{"compound": "ScInSe₃ (scandium indium selenide)", "space_group": "P3m1", "method": "PBE+D3(BJ)", "lowest optical-branch frequency at the BZ center (negative for an imaginary mode) [1/cm]": 26.68}
{"compound": "Hf2Zr3C2N3", "space_group": "Immm", "system": "(010) surface, 9.1 Å film", "method": "PBE", "remark": "doubtful: it includes the strain energy of another functional's geometry", "surface energy [J/m2]": 1.5}
{"compound": "MoGeSi", "space_group": "I4mm", "system": "(110)-oriented surface, 9.3 Å thick layer", "method": "PBE", "average DOS within approximately ±0.2 eV of the Fermi level [states/eV per atom]": 0.580}
{"compound": "LaRu3Si2", "space_group": "P6/mmm", "system": "Sb substituting for Si, 25% Sb", "method": "PBEsol", "a [Å]": 5.707, "c lattice constant [Å]": 3.634, "avg. dopant–NN distance (6 neighbors) [Å]": 2.579, "relative change in volume per atom [%]": 4.724}
{"compound": "intermetallic PtPdZn₂", "space_group": "Cmcm", "system": "(010)-oriented surface, 8.1 Å thick layer", "method": "PBE", "remark": "doubtful: it includes the strain energy of another functional's geometry", "surface energy [J/m2]": 1.3}
{"compound": "stishovite (SiO₂)", "system": "(001)-oriented surface, 8.1 Å thick layer", "measured": "SiO2 (phase not stated): mean surface energy = 0.307 J/m² (silica)", "method": "PBE+D3(BJ)", "remark": "doubtful: it includes the strain energy of another functional's geometry", "surface energy [J/m2]": 2.9}
{"compound": "In", "space_group": "Fm-3m", "system": "(110) surface, 10.1 Å film", "measured": "In (I4/mmm): mean surface energy = 0.63 J/m² (generally measured just below the melting point)", "method": "PBE", "surface energy [J/m2]": 0.4}
{"compound": "ilmenite MgSnO₃", "system": "(11-20)-oriented surface, 8.0 Å thick layer", "method": "r2SCAN+D3(BJ)-ATM", "electron affinity χ [eV]": 5.1}